At the DFT-PBEsol level, ScAlO3 (#12) (cell parameters taken from ScGaO3) shows an electron effective mass of 1.39 electron masses.